First-principles data

- low-density a-InGaZnO4 (ρ = 4.75 g/cm³), O atom (bonded to 1 In, 2 Ga and 1 Zn at 1.87 to 2.33 Å), defect-free, melt-quenched sample 1: r2SCAN meta-GGA (remark: such values missed their lab check; a learned potential made the glass) nuclear quadrupole coupling constant C_Q of ¹⁷O -3.09 MHz, η_Q 0.83